Simulation summary

YMnS3 [Pnma] was studied in r2SCAN meta-GGA, where its rms displacement at 298 K (Y, a) equals 0.085 Å, its rms displacement at 298 K (Y, b) equals 0.103 Å, its rms displacement at 298 K (Y, c) equals 0.099 Å, its rms displacement at 298 K (Mn, a) equals 0.111 Å, its rms displacement at 298 K (Mn, b) equals 0.086 Å and its rms displacement at 298 K (Mn, c) equals 0.091 Å.
InAl2P3 [Cc] was studied in r2SCAN meta-GGA, where its highest phonon frequency equals 478 cm-1, its highest longitudinal phonon frequency at gamma equals 478 cm-1, its mean phonon frequency equals 274 cm-1, its Debye temperature of the mean phonon frequency equals 525 K, its widest phonon gap equals 26 cm-1 and its zero point energy equals 50.9 meV/atom.
Within HSE06+SOC, electrons in GeOSe [P21/c] is found to have a highest power factor over relaxation time (with a coefficient of at least 100 microvolt per K, 300 K) of 4.8 ×10¹⁰ W/(m K² s).
Holes in C10H8AgClN2 [C2/c] was studied in HSE06+SOC, where its Seebeck coefficient at 300 K (doping 1e+18 per cm³) equals 707 μV/K, its Seebeck coefficient at 300 K (doping 1e+19 per cm³) equals 509 μV/K, its Seebeck coefficient at 300 K (doping 1e+20 per cm³) equals 310 μV/K and its Seebeck coefficient at 300 K (doping 1e+21 per cm³) equals 108 μV/K.